DFT results

## amorphous AlOF, ligand transfer F* + Ga(CH3)3 → CH3* + GaF(CH3)2, which hands CH3 to a top Al atom (originally bonded to 4 F and 2 O), 1.39 nm² cell
r²SCAN+rVV10 results
remark: one site of one small amorphous model; the starting site has a lower form
C-Al separation at the saddle point (bond formed in the reaction): 2.21 Å
Ga-F separation at the saddle point (bond formed in the reaction): 2.14 Å
gallium-carbon distance in the transition-state geometry, for the bond that breaks: 2.12 Å
fluorine-aluminum distance in the transition-state geometry, for the bond that breaks: 3.29 Å
lower bound on the magnitude of the transition-state imaginary frequency: 236 cm^-1